DFT results

bare TiSi2(001) in the C54 phase, reaction Ru(chd)(CO)3 → Ru(CO)3* + chd* (with further changes of bonds; Ru(chd)(CO)3 = tricarbonyl(1,3-cyclohexadiene)ruthenium), 1.57 nm² cell, gas at 10 Pa by transition-state theory on rev-vdW-DF2//r²SCAN+rVV10 (remark: this method missed its lab check on sticking probabilities; a lower path may exist; includes a rearrangement of the surface; other bonds change too; the adsorbed molecule has a nearly broken bond; the slab has a lower form) => log10 k_fwd (k_fwd in s⁻¹, adsorbed reactant) at 250 °C 6.8
amorphous Si3N4 with surface densities of 4.3 NH2 and 4.3 NH per nm², reaction N-[C2H6ClSi]* + Hf(NMe2)4 → N-Hf(NMe2)3* + [C2H6ClSi]NMe2 (Hf(NMe2)4 = tetrakis(dimethylamido)hafnium) at a full inhibitor layer of dichlorodimethylsilane (bound by SiMe2Cl2 + H* → SiC2H6Cl* + HCl; 2.6 per nm²), 1.16 nm² cell, gas at 10 Pa by transition-state theory on HSE06-D3(BJ)//r²SCAN+rVV10 (remark: not checked against measurements; from a constrained structure, not a true saddle; its edge-sharing tetrahedra may be unusually reactive; one patch of a glass that a learned potential made; the slab has a lower form; with estimated vibrations) => log10 k_fwd (k_fwd in s⁻¹, adsorbed reactant) at 250 °C -38.8
non-crystalline SiO2 with 4.1 surface OH groups per square nanometer, reaction O-H* + Si(OH)(OtBu)3 → O-Si(OtBu)3* + H2O (Si(OH)(OtBu)3 = tris(tert-butoxy)(hydroxy)silane), 1.45 nm² cell, gas at 10 Pa by transition-state theory on rev-vdW-DF2//r²SCAN+rVV10 (remark: this method missed its lab check on sticking probabilities; one patch of a glass that a learned potential made; the slab has a lower form; with estimated vibrations) => log10 k_fwd (k_fwd in s⁻¹, adsorbed reactant) at 250 °C -2.5
non-crystalline HfO2 with 6.7 surface OH groups per square nanometer, reaction SiH3Me → SiH2Me* + H* (SiH3Me = methylsilane), 1.19 nm² cell, gas at 10 Pa by transition-state theory on optB88-vdW//r²SCAN+rVV10 (remark: r2SCAN+rVV10 missed its lab check on sticking probabilities; one patch of a glass that a learned potential made; with estimated vibrations) => log10 k_fwd (k_fwd in s⁻¹, adsorbed reactant) at 250 °C 2.4
W(110) (clean surface), reaction [C5H14NSi]* + HfCp(OMe)3 → OMe* + [C5H14NSi]Hf(C5H5)(OMe)2* (HfCp(OMe)3 = (cyclopentadienyl)trimethoxohafnium) at a full inhibitor layer of (dimethylamino)trimethylsilane (bound by SiMe3(NMe2) → SiC5H14N* + ½ H2; 2.0 per nm²), 1.48 nm² cell, gas at 10 Pa by transition-state theory on rev-vdW-DF2//r²SCAN+rVV10 (remark: not checked against measurements; with estimated vibrations) => log10 k_fwd (k_fwd in s⁻¹, adsorbed reactant) at 250 °C -15.2
Ru(0001) (clean surface), reaction Hf(NEtMe)4 → C12H31HfN4* + H* (by C-H scission; Hf(NEtMe)4 = tetrakis(ethylmethylamido)hafnium) at a full inhibitor layer of acetylacetone (enol) (bound by Hacac → C5H7O2* + ½ H2; 2.5 per nm²), less one molecule per cell,, 1.57 nm² cell, gas at 10 Pa by transition-state theory on rev-vdW-DF2//r²SCAN+rVV10 (remark: not checked against measurements; with estimated vibrations) => log10 k_fwd (k_fwd in s⁻¹, adsorbed reactant) at 250 °C 4.5
non-crystalline Al2O3 with 7.2 surface OH groups per square nanometer, reaction O-H* + Hf(NMe2)4 → O-Hf(NMe2)3* + HNMe2 (Hf(NMe2)4 = tetrakis(dimethylamido)hafnium) at a full inhibitor layer of aniline (bound by aniline + OH* → C6H6N* + H2O; 4.5 per nm²), less one molecule per cell,, 1.11 nm² cell, gas at 10 Pa by transition-state theory on ωB97M-V//r²SCAN+rVV10 (remark: not checked against measurements; from a constrained structure, not a true saddle; one patch of a glass that a learned potential made; the slab has a lower form; with estimated vibrations) => log10 k_fwd (k_fwd in s⁻¹, adsorbed reactant) at 250 °C -29.4
Cu(111) (clean surface), reaction Hf(NMe2)4 → Hf(NMe2)3* + NMe2* (Hf(NMe2)4 = tetrakis(dimethylamido)hafnium) at a full inhibitor layer of 1-octanethiol (bound by OctSH → C8H17S* + ½ H2; 6.1 per nm²), less one molecule per cell,, 1.48 nm² cell, gas at 10 Pa by transition-state theory on optB88-vdW//r²SCAN+rVV10 (remark: not checked against measurements; a surface atom is drawn up, over an unknown barrier; from a constrained structure, not a true saddle; the inhibitors move aside, over an unknown barrier; with estimated vibrations) => log10 k_fwd (k_fwd in s⁻¹, adsorbed reactant) at 250 °C -57.5
Si(110):H with one Si–H bond per top-layer atom, reaction SnCl4 → SnCl3* + Cl* (opening one of the surface's Si-Si bonds), 1.25 nm² cell, gas at 10 Pa by transition-state theory on rev-vdW-DF2//r²SCAN+rVV10 (remark: this method missed its lab check on sticking probabilities; a lower path may exist; with estimated vibrations) => log10 k_fwd (k_fwd in s⁻¹, adsorbed reactant) at 250 °C -7.1
bare Mo(110), reaction MoOCl4 → MoOCl3* + Cl* at a full inhibitor layer of aniline (bound by aniline → C6H6N* + ½ H2; 2.6 per nm²), 1.54 nm² cell, gas at 10 Pa by transition-state theory on rev-vdW-DF2//r²SCAN+rVV10 (remark: not checked against measurements; each molecule is taken to wait as the bound ion; from a constrained structure, not a true saddle; the adsorbed precursor is ionized, so this holds only at about one per cell; the inhibitors move aside, over an unknown barrier; the top may be a constrained point on the way into the layer; with estimated vibrations) => log10 k_fwd (k_fwd in s⁻¹, adsorbed reactant) at 400 °C -3.9
amorphous TiO2 with 4.1 OH per nm², reaction RuCpEt(CO)2 → Ru(C5H5)Et(CO)* + CO (RuCpEt(CO)2 = dicarbonyl(cyclopentadienyl)(ethyl)ruthenium), 1.46 nm² cell, gas at 10 Pa by transition-state theory on rev-vdW-DF2//r²SCAN+rVV10 (remark: this method missed its lab check on sticking probabilities; one patch of a glass that a learned potential made; with estimated vibrations) => log10 k_fwd (k_fwd in s⁻¹, adsorbed reactant) at 250 °C -6.8
hydroxylated monoclinic ZrO2(-111), with 4.5 bridging OH per nm², reaction O-H* + HfCp(OMe)3 → O-Hf(C5H5)(OMe)2* + MeOH (HfCp(OMe)3 = (cyclopentadienyl)trimethoxohafnium), 1.33 nm² cell, gas at 10 Pa by transition-state theory on HSE06-D3(BJ)//r²SCAN+rVV10 (remark: r2SCAN+rVV10 missed its lab check on sticking probabilities; a lower path may exist; includes a rearrangement of the surface; with estimated vibrations) => log10 k_fwd (k_fwd in s⁻¹, adsorbed reactant) at 250 °C 1.6